Simulation summary

Li2Ta3N5 in C2/m, (100) facet, 9.7 Å thick film
functional: hybrid DFT (HSE06)
calculated band gap: 0.00 eV

Sr2Ir2CuSi3 in Amm2, neutral O_i, supercell of 32 atoms
functional: DFT (r2SCAN)
density of states within about 0.4 eV of the Fermi level: 0.356 states/eV per atom

scheelite-type lithium scandium tetrafluoride
functional: optPBE-vdW
remark: doubtful: it includes the strain energy of another functional's geometry
formation energy: -3.80 eV per atom

Ca5LaAg4Ga2 in I4mm, widely separated impurity pair
functional: hybrid DFT (HSE06)
remark: doubtful: it includes the strain energy of another functional's geometry
interaction energy of the pair (negative for attraction): -0.366 eV

PdAuBi6 in R-3
functional: DFT (r2SCAN)
volume: 28.3 Å³ per atom

Pt3Se4Te2 in R3, Sb_Te (site 2 of 2), 1-in-8 replacement
functional: HSE06+D3(BJ)
remark: doubtful: it includes the strain energy of another functional's geometry
substitution energy: -0.28 eV

Co2Ga2Sn in P-3m1, Si substituting for Ga, 16.7% Si
functional: DFT-PBEsol
density of states within about 0.4 eV of the Fermi level: 0.646 states/eV per atom

Ag2Sn3Se8 in C2/m
functional: rev-vdW-DF2
calculated gap between filled and empty levels: 0.000 eV

Mg3La4Ag in P4/mmm, neutral La_i, supercell of 32 atoms
functional: HISS
density of states within about 0.4 eV of the Fermi level: 0.720 states/eV per atom

hafnium trisulfide (HfS3) in P2_1/m, Ge_S (site 3 of 3), 1-in-24 replacement
functional: HSE06+D3(BJ)
calculated gap between filled and empty levels: 0.601 eV
net spin moment of the cell: 2 μB
largest spin moment on one atom: 0.569 μB

BaLaAu2Sn2 in P-3m1
functional: DFT-PBEsol
formation energy: -0.81 eV per atom

Bi5SbTe9 in P3m1, neutral Sb_i, vs. pure elements, 45 atoms/cell
functional: r²SCAN+D3(BJ)-ATM+SOC
formation energy: 1.53 eV

polar orthorhombic hafnium oxide in Pca2_1, (110) facet, 10.9 Å thick film
functional: PET-OMAD-S+D3(BJ) (machine-learned potential)
surface energy: 2.15 J/m²

IrSnSe4 in C2/m, sheet, 4 layers
functional: v2-sregTM
work function: 5.87 eV

Fr3As in P6_3/mmc
functional: DFT-PBEsol
lowest optical phonon at the zone centre (negative if imaginary): 21.84 cm⁻¹

boron subphosphide (B6P) in R-3m
functional: DFT-PBEsol
mean electronic relative permittivity: 7.626
long-wavelength refractive index (mean over directions): 2.762
birefringence (extraordinary less ordinary index): 0.001
lab value: refractive index 2.8 (at 589 nm, in the basal plane, 300 K)